Simulation summary

InSbTe3 (C2/m, No. 12), two-dimensional (2D) nanosheet, 2-layer stack by r²SCAN+rVV10 (remark: doubtful) → density of electronic states g(E) within roughly 0.2 eV on either side of the Fermi level 0.086 states/eV per atom
HfTiC2 (P4/mmm, No. 123), (110)-oriented surface, t_film = 4.5 Å by PBE → density of electronic states g(E) within roughly 0.2 eV on either side of the Fermi level 0.132 states/eV per atom
NbMoSe4 (Cm, No. 8), two-dimensional (2D) nanosheet, 3-layer stack by PBE+D3(BJ) → density of electronic states g(E) within roughly 0.2 eV on either side of the Fermi level 0.600 states/eV per atom
TaGe2 (P6222), (0001) surface, 11.2 Å film by r²SCAN+rVV10 → density of electronic states g(E) within roughly 0.2 eV on either side of the Fermi level 0.657 states/eV per atom
Y2GaSn2As (Amm2, No. 38), (010)-oriented surface, t_film = 4.4 Å by PBE (remark: doubtful) → density of electronic states g(E) within roughly 0.2 eV on either side of the Fermi level 0.502 states/eV per atom
Ge5C (P3m1), (11-20) surface, 5.7 Å film by r²SCAN → density of electronic states g(E) within roughly 0.2 eV on either side of the Fermi level 0.315 states/eV per atom
TaMoC2 (P-6m2, No. 187), (11-20)-oriented surface, t_film = 5.9 Å by PBEsol → density of electronic states g(E) within roughly 0.2 eV on either side of the Fermi level 0.688 states/eV per atom
MgAg2, (001)-oriented film, ~10 Å slab cut parallel to {0001} of the hexagonal parent structure, with Sn occupying the outermost Ag sites by PBEsol → density of electronic states g(E) within roughly 0.2 eV on either side of the Fermi level 0.343 states/eV per atom
TiVSi4 (Amm2, No. 38) by PBEsol → density of electronic states g(E) within roughly 0.2 eV on either side of the Fermi level 0.506 states/eV per atom
TiNbO4 (I-4m2, No. 119) by LDA → density of electronic states g(E) within roughly 0.2 eV on either side of the Fermi level 0.644 states/eV per atom, spin polarization around the Fermi energy 34.08 %, maximum local spin moment 0.278 μ_B
ScN, (110)-oriented film, around 10 angstroms thick, outermost scandium swapped out for titanium by LDA → density of electronic states g(E) within roughly 0.2 eV on either side of the Fermi level 0.482 states/eV per atom, spin polarization around the Fermi energy 22.51 %, maximum local spin moment 0.274 μ_B
RhPt (P4/mmm), (101) surface, 6.8 Å film by PBE → density of electronic states g(E) within roughly 0.2 eV on either side of the Fermi level 2.234 states/eV per atom
MoPt2-type VNi2, (110)-oriented surface, t_film = 10.2 Å by optB86b-vdW → density of electronic states g(E) within roughly 0.2 eV on either side of the Fermi level 0.921 states/eV per atom
Ru2CoCuAl2 (Cmmm, No. 65), (100)-oriented surface, t_film = 6.2 Å by WC → density of electronic states g(E) within roughly 0.2 eV on either side of the Fermi level 1.188 states/eV per atom, spin polarization around the Fermi energy -24.26 %, maximum local spin moment 1.543 μ_B
CuScAsCl (R3m) by r²SCAN → density of electronic states g(E) within roughly 0.2 eV on either side of the Fermi level 0.464 states/eV per atom, average v_F 3.862 10⁵ m/s, spin polarization around the Fermi energy 39.63 %, maximum local spin moment 0.231 μ_B
Ni3Al4 (C2/m, No. 12) by PBE → density of electronic states g(E) within roughly 0.2 eV on either side of the Fermi level 0.515 states/eV per atom